First-principles data

Task: estimate the r2SCAN+SOC result for Ca4GeSi in R-3m (remark: The undoped crystal's own electrons and holes change the coefficient by 10 μV/K or more up to 10¹⁹ per cm³ at 600 K and up to 10²⁰ at 900 K, and the second set's often at heavier doping and lower temperature too. Those values, of which some even have their sign reversed, hang on the gap, and on giving electrons and holes the same relaxation time. r2SCAN usually makes a gap too narrow. HSE06 gives these bands a gap of 0.99 eV).
Answer: intrinsic carrier concentration ni at T = 600 K 2.9e+17 cm⁻³ and intrinsic carrier concentration ni at T = 900 K 6.4e+18 cm⁻³

Q: What does r2SCAN+SOC give for cubic perovskite RbHgF3 in Pm-3m, cubic (remark: The undoped crystal's own electrons and holes change the coefficient by 10 μV/K or more up to 10¹⁸ per cm³ at 900 K, and the second set's often at heavier doping and lower temperature too. Those values hang on the gap, and on giving electrons and holes the same relaxation time. r2SCAN usually makes a gap too narrow. HSE06 gives these bands a gap of 2.21 eV)?
A: The intrinsic carrier concentration ni at T = 600 K is 6.2e+15 cm⁻³ and the intrinsic carrier concentration ni at T = 900 K is 2.7e+17 cm⁻³.

Q: What does HSE06+SOC give for Zn2SnSiAs4 in I-4, tetragonal?
A: The intrinsic carrier concentration ni at T = 900 K is 6.9e+15 cm⁻³.

Q: What does r2SCAN+SOC give for Ag2HgSiTeS3 in Cm, monoclinic (remark: The undoped crystal's own electrons and holes change the coefficient by 10 μV/K or more up to 10¹⁸ per cm³ at 600 K and up to 10¹⁹ at 900 K, and the second set's often at heavier doping and lower temperature too. Those values, of which some even have their sign reversed, hang on the gap, and on giving electrons and holes the same relaxation time. r2SCAN usually makes a gap too narrow. HSE06 gives these bands a gap of 1.09 eV)?
A: The intrinsic carrier concentration ni at T = 300 K is 2.3e+14 cm⁻³, the intrinsic carrier concentration ni at T = 600 K is 1.6e+17 cm⁻³ and the intrinsic carrier concentration ni at T = 900 K is 1.9e+18 cm⁻³.

Q: What does r2SCAN+SOC give for Y4C7 in P21/c, monoclinic (remark: The undoped crystal's own electrons and holes change the coefficient by 10 μV/K or more up to 10¹⁹ per cm³ at 900 K, and the second set's often at heavier doping and lower temperature too. Those values hang on the gap, and on giving electrons and holes the same relaxation time. r2SCAN usually makes a gap too narrow. HSE06 gives these bands a gap of 1.19 eV)?
A: The intrinsic carrier concentration ni at T = 600 K is 4.1e+16 cm⁻³ and the intrinsic carrier concentration ni at T = 900 K is 1.5e+18 cm⁻³.

Task: estimate the HSE06+SOC result for Hf2ZrSe6 in C2/m, monoclinic.
Answer: intrinsic carrier concentration ni at T = 600 K 3.3e+16 cm⁻³ and intrinsic carrier concentration ni at T = 900 K 8.4e+17 cm⁻³

Task: estimate the HSE06+SOC result for SrIrIn4 in Pmma, orthorhombic.
Answer: intrinsic carrier concentration ni at T = 300 K 3.1e+21 cm⁻³, intrinsic carrier concentration ni at T = 600 K 3.2e+21 cm⁻³ and intrinsic carrier concentration ni at T = 900 K 3.2e+21 cm⁻³

Q: What does HSE06+SOC give for La6Ge3S14 in P3, trigonal?
A: The intrinsic carrier concentration ni at T = 900 K is 1.5e+15 cm⁻³.